DFT results

Q: What does DD-PBE0 on HSE06 geometries give for Al replacing Si paired with an interstitial Cu atom in alpha-quartz SiO2 [P3221] (charge -1, spin 1/2, about C2 symmetry, nucleus: Cu with 2 O at 2.07 Å and 1 Si at 2.30 Å, part of the defect and with the most spin) (remark: transition-metal guests' couplings missed their lab check; this charge is never the stable one; much of the isotropic part may be the PAW potential's error; the orbital term is left out, and may be large)?
A: The isotropic hyperfine coupling constant a_iso for ⁶³Cu is 3049 MHz.